{"compound": "a-InGaZnO4 cooled at a rate of 3 × 10¹² K/s", "system": "O atom (bonded to 1 In and 2 Ga; 3.57 Å from the defect) at an O vacancy holding one H (charge +1; as H on metal; the missing O was bonded to 1 In and 2 Ga; nearest metals Ga at 1.5 Å, Ga at 2.0 Å, In at 2.5 Å, In at 3.2 Å and Ga at 3.6 Å)", "method": "HSE06 on r2SCAN geometries", "remark": "such values missed their lab check; a learned potential made the glass; includes a lasting rearrangement of the glass", "C_Q (e²qQ/h) of ¹⁷O [MHz]": 5.10}